DFT results

## RbBe2F5 (P321)
r²SCAN results
magnetic moment: 0.00 Bohr magnetons per atom

## Si: silicon with 1 B, 1 O and 1 H added, and 2 Si removed, structure 0cd6e2
PBEsol results
net change in energy since the start: 0.57 eV

## Chevrel phase CaMo6S8
r²SCAN results
V/N: 18.7 Å3/atom

## RbPbBr3 (Cmcm), Se_Br
r²SCAN+rVV10 results
defect electron-phonon coupling strength (Huang-Rhys S): 71.7
room-temperature spectral width of the acceptor emission: 0.51 eV